At the r2SCAN level, hydrogen at an interstitial site neighboring strontium substituting for hafnium in monoclinic hafnium dioxide (space group P2$_1$/c) (total magnetic moment 1 μB for q = -2 and 0 μB for q = -3) (remark: one charge is never the lowest (negative U); the pair isn't bound at some charges; one vibration describes it poorly; such values missed their lab check) shows a Huang Rhys factor (charge -2, from the geometry of charge -3) of 53, an effective phonon energy (charge -2, along the -2/-3 configuration coordinate) of 23 meV, a Huang Rhys factor (charge -3, from the geometry of charge -2) of 65 and an effective phonon energy (charge -3, along the -2/-3 configuration coordinate) of 30 meV.
At the PBEsol ΔSCF on HSE06 geometries level, a Ga atom (bonded to 4 O at 1.79 to 1.89 Å; 2.5 Å from the defect's centre; 0.7 Å into the amorphous In3GaZn2O8 from the interface) at an O vacancy with added H (charge +3; 2.2 Å into the amorphous In3GaZn2O8 from the interface) in a stack of a-Al$_2$O$_3$-coated a-In$_3$GaZn$_2$O$_8$ (remark: atoms' shifts narrowly missed their lab check; one small model of the interface; includes a wider rearrangement of the stack; atoms move off their sites; the passivant doesn't stay bonded at the defect) shows a core-level Ga 2p binding-energy shift (relative to the mean line inside the amorphous In3GaZn2O8 without the defect) of 0.22 eV, an initial-state part of the Ga 2p shift (relative to the mean line inside the amorphous In3GaZn2O8 without the defect) of 0.15 eV and a final-state (screening) part of the Ga 2p shift (relative to the mean line inside the amorphous In3GaZn2O8 without the defect) of 0.07 eV.
According to HSE06, Ti$_3$AlC(001)/a-HfO$_2$/Ti$_3$AlC(001) stack with an interstitial O (interface 1, 4.0 Å on the electrode side, density per area 7.2×10¹³ cm⁻²) (remark: one site in one model; run without spin; only its sign was checked against measurements) has a shift of the electron barrier (positive if the effective work function rises) of -0.01 eV.
At the PBEsol level, Ge-doped polar orthorhombic Hf$_{0.25}$Zr$_{0.75}$O$_2$ (Pca2₁) with Ge on 6.25% of cation sites (unstressed, one Zr$_{23}$Hf$_7$Ge$_2$O$_{64}$ SQS, uniform polarization inversion, SA-type oxygen displacement across the cation planes, Pbcm structure on the path) (remark: not checked against measurements) shows a switching barrier of 150.1 meV per formula unit, an energy of the reversed state relative to the start, with the dopants left in place of 0.1 meV per formula unit and a spontaneous polarization (half the charge switched along c) of 76.0 μC/cm².
According to r²SCAN+rVV10, a surface W atom (bonded to H and 10 W; level with the adsorbate-free surface's top heavy atom; one of 3 alike) beside adsorbed atomic H on adsorbate-free W (110) facet (adsorption density 0.88 nm⁻²) has a bond length W-H of 2.04 Å, a shortest bond length W-W of 2.69 Å and a longest bond length W-W of 3.17 Å.
According to PBE0-D3(BJ), the gas-phase reaction InH2(OEt) → InH + EtOH (remark: not checked against measurements) has an activation enthalpy at 298 K (one step) of 169.9 kJ/mol and an activation entropy at 298 K and 1 bar (one step) of 1 J/(mol K).
According to r²SCAN+rVV10, an inhibitor layer of hexanethiol (bound by HexSH + OH* → C6H13S* + H2O) on a-SiO$_2$ (4.1 OH/nm²) (lateral cell area 1.45 nm², 0.7 molecules per square nanometre) (remark: one patch of a glass that a learned potential made; the slab has a lower form; this layer may not form) has a highest occupied level of the slab (relative to vacuum) of -6.76 eV and a lowest unoccupied level of the slab (relative to vacuum) of -2.06 eV.
At the detailed balance with unit sticking on r²SCAN+rVV10//rev-vdW-DF2 level, adsorbed CH$_3$Cl on Cu(111) (remark: the same calculation in rev-vdW-DF2 missed its lab check on binding energies) shows a log10 of the desorption rate constant in s⁻¹ (200 °C) of 10.2, a log10 of the desorption rate constant in s⁻¹ (300 °C) of 10.9 and a log10 of the desorption rate constant in s⁻¹ (400 °C) of 11.3.
At the RPBE level, iridium shows a change in relaxed volume from rev-vdW-DF2's of 2.1 %.
According to ωB97M-V//ωB97X-D3(BJ), gaseous VS⁺ (cation of: vanadium monosulfide) (remark: spin-contaminated) has a ground-state spin multiplicity of 3.
At the optB88-vdW//rev-vdW-DF2 level, *Mo(CH$_2$CHCHCH$_2$) → *Mo + *CH$_2$CHCHCH$_2$ on Mo(110) (remark: the same calculation in rev-vdW-DF2 missed its lab check) shows an activation barrier from the adsorbed reactant of 0.56 eV.
According to ωB97X-D3(BJ), gaseous WOS (name: oxosulfidotungsten) (remark: a ground state's spin is unsure) has a W-O distance of 1.679 Å, a W-S distance of 2.096 Å and a O-W-S angle of 109 degrees.
According to r²SCAN-D4//ωB97X-D3(BJ), the gas-phase dissociation SiF2(NH2) → SiF(NH2) + F (remark: not checked against measurements) has a bond dissociation energy at 0 K of 4.79 eV.
At the PBEsol level, Ti randomly substituted for Si in orthorhombic titanium disilicide (space group Fddd) (Si-site fraction 9%, overall site fraction 6.2/100) shows a density of 4.23 g/cm³ and a volume change from the perfect crystal with as many sites (uncertain by 0.5 points or more) of 2.2 %.
According to r²SCAN + transition-state theory with r²SCAN vibrations, a vacancy on the copper sublattice in trigonal Cu$_2$Al$_3$ (space group P$\bar{3}$m1) (remark: this method missed its lab check on diffusion in compounds; a lower path may exist) has a log10 of the defect's own diffusion coefficient in cm²/s at 300 °C (in the basal plane) of -16.1.
According to PBEsol, Mo at the Σ13 (31-40)[0001] symmetric tilt grain boundary in hcp Ru (one solute atom per 0.83 nm²) (remark: the same calculation in r2SCAN missed its lab check) has a segregation energy from a substitutional site in bulk Ru (negative if bound) (most stable site) of -0.44 eV.
According to a mean-field microkinetic model on r²SCAN+rVV10//rev-vdW-DF2 (worse than guessing on published processes), thermal ALD of RuSi on Ru/Si-terminated CsCl-type RuSi(110) from Ru(EtCp)2, then SiHCl3, then H2 (doses: 10 Pa for 2 s then 100 Pa for 10 s then 100 Pa for 10 s, with 5 s purges) (remark: this model missed its lab check; growth from the precursor alone may be false; the model has no sink for the precursor's carbon, so any that stays limits growth; some by-products' volatility is assumed; self-limited growth, with solid C favoured; the amount may depend on the film's assumed reach) has a net Ru growth per cycle (400 °C) of 0.42 atoms/nm² and a net Si growth per cycle (400 °C) of 0.59 atoms/nm².
At the LDA level, polar orthorhombic (Pca21) ZrO$_2$ with Gd on 6.25% of the cation sites and compensating vacancies on 1.56% of the O sites ((111) epitaxial film, -1% biaxial strain, alloy modeled by one Zr$_{30}$Gd$_2$O$_{63}$ SQS, polarization reversal of 32 formula units along the lowest path found without constraints) (remark: not checked against measurements) shows a switching barrier of 15.5 meV per formula unit.
According to harmonic transition-state theory on rev-vdW-DF2, the reaction CHNH* → CH* + NH* on Al/Rh-terminated RhAl(110) (remark: this method missed its lab check on barriers) has a log10 of the forward rate constant in s⁻¹ (200 °C) of -1.2, a log10 of the forward rate constant in s⁻¹ (300 °C) of 1.3, a log10 of the forward rate constant in s⁻¹ (400 °C) of 3.1 and a log10 of the backward rate constant in s⁻¹ (300 °C, per site at unit coverages) of 2.6.
At the PBE0-D3(BJ) level, the gas-phase reaction Ir(allyl)(cod) + H2 → IrH(cod) + propene (cod: 1,5-cyclooctadiene) (remark: not checked against measurements) shows a reaction enthalpy at 298 K of 119.2 kJ/mol and a reaction entropy at 298 K and 1 bar of 73 J/(mol K).
At the r²SCAN ΔSCF on r²SCAN+rVV10 geometries level, a C atom (bonded to 3 H and N; C-N 1.44 Å; one of 2 alike) of intact adsorbed Ti(NMe2)4 on bare RuAl(110) (coverage 1.00 per nm²) (remark: its lab check passed, but had no case like this) shows a core-level C 1s binding energy (from the Fermi level, calibrated to one measured line) of 285.46 eV.
At the DD-r²SCAN level, Cu on In's site in bixbyite In2O3 (space group Ia-3) (on the In site with 6 O neighbours at a mean 2.18 Å, net spin 2 μB at charge 0 and 1 μB at charge -1, in a metastable form at charge -1) shows a mass-weighted displacement ΔQ between the charge states (0/-1) of 2.25 amu^½ Å and a largest displacement of an atom between the charge states (0/-1) of 0.24 Å.
According to HSE06, a regular O atom (as a self-trapping site) near the interface of amorphous HfO2 on amorphous In3GaZn2O8 (5.3 Å from interface 2 in a-HfO$_2$, coordinated by 2 Hf) (remark: one site in one model; the carrier is trapped on other atoms nearby) has a net spin moment (charge state +1) of 1 μB and a largest Hirshfeld spin of one atom, on O (charge state +1) of 0.76 μB.
According to RPBE//PBE0-D3(BJ), the gas-phase reaction Al(CH3)3 → Al(CH2)(CH3) + CH4 (remark: not checked against measurements) has a reaction enthalpy at 298 K of 227.9 kJ/mol.
At the PBEsol + Boltzmann transport with a constant mean free path level, Zr5Sn3Se (space group P63/mcm) (r2SCAN structure) (remark: the same calculation in r2SCAN missed its lab check; the mean Hall coefficient's sign depends on the scattering that is assumed; so anisotropic that a polycrystal's value can lie far from the mean) shows an ordinary weak-field Hall coefficient at 295 K (negative if electron-like) (field along a) of 1.58 ×10⁻¹⁰ m³/C, an ordinary weak-field Hall coefficient at 295 K (negative if electron-like) (field along c) of -2.84 ×10⁻¹⁰ m³/C and an ordinary weak-field Hall coefficient at 295 K (negative if electron-like) (averaged over directions) of 0.104 ×10⁻¹⁰ m³/C.
According to r²SCAN ΔSCF on HSE06 geometries, an O atom (bonded to 4 Hf at 2.17 to 2.27 Å; 2.0 Å into the amorphous HfO2 from the interface) in a stack of a-HfO$_2$-coated a-SiO$_2$ (remark: atoms' shifts narrowly missed their lab check; one small model of the interface) has a core-level O 1s binding-energy shift (relative to the mean line inside the amorphous HfO2) of 0.64 eV.
At the LAK ΔSCF on r²SCAN geometries level, an O atom (of a hydroxyl; neighbours Zn at 2.05 Å (which has 5 O), Zn at 2.11 Å (5 O), In at 2.23 Å (5 O); H at 0.976 Å; 0.98 Å from the defect) at interstitial H (charge -1; as a hydroxyl; nearest metals Zn at 2.5 Å, Zn at 2.6 Å, Ga at 2.7 Å, In at 2.8 Å and Ga at 3.0 Å) in amorphous In-Ga-Zn-O (In:Ga:Zn = 2:1:1) (remark: a learned potential made the glass; the structure isn't a minimum in HSE06; metals trap two of the electrons, and in HSE06 such forms are almost never as stable as charge +1; includes a lasting rearrangement of the glass; without the cell's charged background, about 0.2 eV higher per unit of positive charge) shows a core-level O 1s binding-energy shift (relative to its element's mean in the defect-free film) of 1.08 eV.
According to HSE06, Ag on Al's site in wurtzite AlN (space group P63mc) (in its lowest form at each charge) (remark: not checked against measurements) has a lowest principal value of the elastic dipole (positive if it expands the crystal) (charge 0) of 9.3 eV, a middle principal value of the elastic dipole (positive if it expands the crystal) (charge 0) of 9.8 eV and a highest principal value of the elastic dipole (positive if it expands the crystal) (charge 0) of 15.7 eV.
At the B3LYP-D4/C-PCM level, the intermediate minimum along the reaction coordinate for Al–O scission by NH$_3$ in the water-solvated Al$_2$O$_3$ model cluster Al(OH)$_2$(H$_2$O)-OAl(OH)$_2$(H$_2$O) (3 further explicit waters, etchant at 1 mol/L, a path on which the metal first binds the new group; at this point: with the bond whole and a new group other than water on the metal) shows a Al-O distance (bond to the leaving group) of 1.943 Å, a Al-N distance (new bond) of 2.041 Å and an angle between the new bond and the bond to the leaving group of 175 degrees.
According to r2SCAN, interstitial O in a stack of monoclinic HfO2(010) between Mo(110) electrodes with 5.6 more O per nm² (interface 2, 1.5 Å from the electrode's surface plane, 9.4×10¹³ /cm²) (remark: one site in one model) has a number of Bader electrons that the electrode gains from the defect of -0.92, a length of the O atom's shortest bond, to Hf of 1.98 Å and a Bader charge of the O atom of -1.20 e.
According to CCSD(T)//ωB97X-D3(BJ), the gas-phase dissociative ionization e⁻ + ScCl3(CO) → ScCl3⁺ + CO + 2 e⁻ (remark: not checked against measurements) has a thermochemical threshold energy at 0 K of 11.79 eV.
According to r²SCAN with semicore states, a Zn atom (bonded to 6 O at 1.99 to 2.27 Å) in amorphous InGaZnO4 (defect-free, quenched sample 2) (remark: such values missed their lab check; a learned potential made the glass; the sign means little, as η is near 1) has a quadrupole coupling C_Q of ⁶⁷Zn of 3.0 MHz.